Calculated properties

crystal  case  functional  remark  E_des of the etch product [eV]
LiF(100)  reaction Li(CO)* + F* → Li vacancy + LiF(CO)(g) at a top Li atom (originally bonded to 5 F), 1.18 nm² cell  HSE06-D3(BJ)//r2SCAN+rVV10  not checked against measurements  4.07
bare bixbyite Y2O3(111)  reaction Y(HCOO)3* + 3 H* (on O) → Y vacancy holding 3 H + Y(HCOO)3(g) at a top Y atom (originally bonded to 5 O), 1.94 nm² cell  rev-vdW-DF2//r2SCAN+rVV10  not checked against measurements; a state may be metastable  5.35
α-AlF3(01-12) at its fivefold site  reaction Al(Me2amd)* + 2 F* → Al vacancy + AlF2(Me2amd)(g) (Me2amd = N,N'-dimethylacetamidinate) at a top Al atom (originally bonded to 5 F), 1.92 nm² cell  HSE06-D3(BJ)//r2SCAN+rVV10  not checked against measurements  5.71
fluorine-terminated bixbyite-type In2O3(111) with a F surface density of 3.4 nm⁻²  reaction In(C2H5)2* + F* → In vacancy + InF(C2H5)2(g) at a top In atom (originally bonded to 3 O and 3 F), 1.78 nm² slab cell  HSE06-D3(BJ)//r2SCAN+rVV10  not checked against measurements; a state may be metastable  2.53
NiCl2(10-14)  reaction Ni(THF)2* + 2 Cl* → Ni vacancy + NiCl2(THF)2(g) at a top Ni atom (originally bonded to 5 Cl), 1.44 nm² cell  RPBE//r2SCAN+rVV10  not checked against measurements  0.09
fluorinated rutile SnO2(110), with 9.3 F per nm²  reaction SnCl* + 3 F* → Sn vacancy + SnF3Cl(g) at a top Sn atom (originally bonded to 5 O and 1 F), 1.29 nm² cell  r2SCAN+rVV10  not checked against measurements; sensitive to the slab's thickness  5.76
(110) ZnF2 surface  reaction Zn(OCH3)2* → Zn vacancy + Zn(OCH3)2(g) at a top Zn atom (originally bonded to 5 F), 1.65 nm² slab cell  HSE06-D3(BJ)//r2SCAN+rVV10  not checked against measurements  4.14
(111)-oriented β-PbF2 surface  reaction Pb(hfac)* + F* → Pb vacancy + PbF(hfac)(g) at a top Pb atom (originally bonded to 7 F), 1.35 nm² slab cell  r2SCAN+rVV10  not checked against measurements; the vacancy's form may be peculiar to r2SCAN+rVV10  2.96
(01-12) InF3 surface  reaction In(CO)* + 3 F* → In vacancy + InF3(CO)(g) at a top In atom (originally bonded to 6 F), 1.17 nm² slab cell  ωB97M-V//r2SCAN+rVV10  not checked against measurements  4.65
(100) HfF4 surface  reaction Hf(CH3COO)3* + F* → Hf vacancy + HfF(CH3COO)3(g) at a top Hf atom (originally bonded to 6 F), 1.52 nm² slab cell  r2SCAN+rVV10  not checked against measurements  5.48
(001) SnF4 surface  reaction SnCl3* + F* → Sn vacancy + SnFCl3(g) at a top Sn atom (originally bonded to 6 F), 1.65 nm² slab cell  HSE06-D3(BJ)//r2SCAN+rVV10  not checked against measurements; a state may be metastable  2.50
(100)-oriented β-ZrF4 surface  reaction Zr(OiPr)3* + F* → Zr vacancy + ZrF(OiPr)3(g) at a top Zr atom (originally bonded to 6 F), 1.54 nm² slab cell  HSE06-D3(BJ)//r2SCAN+rVV10  not checked against measurements; a state may be metastable  3.60